DFT results

With r²SCAN+rVV10, we obtain for Mg-doped polar orthorhombic ZrO2 (Pca2₁) with Mg on 6.25% of cation sites and charge-compensating vacancies on 3.12% of O sites (σ = 0, single SQS configuration, Zr30Mg2O62) (remark: not checked against measurements) a polycrystalline bulk modulus in the Hill approximation of 197 GPa and a GH of 87 GPa.